With r2SCAN, we obtain for the Pb_Sb defect (next to 2 Y and 4 Zr) in Y2ZrSb3 (I4/mmm) (site fraction 1/15) a near-Fermi-level density of states (DOS, window half-width ≈ 0.4 eV) of 0.354 states/eV per atom.

Calculations on the Au_Pt defect in Zr4PtCu (P4/mmm) (site fraction 1/4) with r2SCAN yield a substitution energy E_sub of 1.05 eV.

With BEEF-vdW, we obtain for the Ga_Si defect (site 5 of 6) in Ti3VSi8 (C2) (site fraction 1/24) a near-Fermi-level density of states (DOS, window half-width ≈ 0.4 eV) of 0.366 states/eV per atom.

Calculations on the V_Te^0 defect (3-fold site) in Ga5As3Te3 (Pmm2) (pure-element reservoirs, 66-atom supercell) with SOGGA (remark: doubtful: it includes the strain energy of another functional's geometry) yield an energy of formation of 2.24 eV.

Calculations on the Sb_Te defect in TaPt2Se5Te (Cm) (site fraction 1/6) with SG4 (remark: doubtful: the cells may differ in a second way, such as a distortion that only some of them made, so their differences needn't come from the stated change) yield a near-Fermi-level density of states (DOS, window half-width ≈ 0.4 eV) of 0.261 states/eV per atom.

With r2SCAN, we obtain for HfPdNiAl (P6_3mc) a near-Fermi-level density of states (DOS, window half-width ≈ 0.2 eV) of 0.554 states/eV per atom.

Calculations on the Cl_I defect (4-fold site) in EuI2 (P2_1/c) (site fraction 1/16) with HSE06 yield a calculated widest band gap in the vicinity of the Fermi level of 3.138 eV, a calculated HOMO-LUMO energy gap ΔE_HL of 3.138 eV, a total spin magnetic moment of the cell of 56 μ_B and a largest atomic spin magnetic moment of 6.741 μ_B.

Calculations on a neutral Co-on-Ir antisite in ZrIrCo4 (F-43m) (24-atom cell, from the pure elements) with PBEsol yield an energy of formation of 0.79 eV.

Calculations on In4Al2P3Sb3 (Cm) with r2SCAN yield an a-axis length of 7.447 angstrom, a lattice constant b of 4.315 angstrom, a unit-cell parameter c of 21.17 angstrom, a crystal density of 4.743 g/cm3, an average distance from each atom to its closest neighbor of 2.555 angstrom and an average distance from Sb to its 4 nearest neighbors of 2.736 angstrom.

With r2SCAN, we obtain for Ni4PdAg3 (Fmmm) (remark: doubtful: it includes the strain energy of another functional's geometry) an energy of mixing ΔE_mix (reference states: Pd5Ag3 and Ni5Ag3, both in space group Fmmm) of 14.53 meV/atom.

With PET-OMAD-S (machine-learned potential), we obtain for Cd4ZnSTe4 (R3m) a lowest zone-center optical phonon frequency (negative if imaginary) of 21.48 cm⁻¹.

With rev-vdW-DF2, we obtain for W substituting for Nb (12-fold site) in Nb5Se4 (I4/m) (1 in 15) (remark: doubtful: it includes the strain energy of another functional's geometry) a substitution energy E_sub of 1.14 eV.

Calculations on B19 MoRh(001) surface (9.6-Å-thick slab) with HISS yield a calculated VBM–CBM gap of 0.00 eV. In the lab, bulk MoRh (phase not stated) shows a band gap of 0 eV (a metal, no gap).

Calculations on MgHfBi (I4/mmm) with r2SCAN yield a near-Fermi-level density of states (DOS, window half-width ≈ 0.4 eV) of 0.413 states/eV per atom.

With r2SCAN, we obtain for the Mn_Sn defect in Sr2SnO4 (Cmce) (site fraction 1/4) a total spin magnetic moment of the cell of 3 μ_B and a largest atomic spin magnetic moment of 2.651 μ_B.

Calculations on the (101) surface of BaNiAuP (P4/nmm) (7.3 Å film) with r2SCAN+SOC (remark: doubtful: it includes the strain energy of another functional's geometry) yield an E_surf of 0.77 J/m2.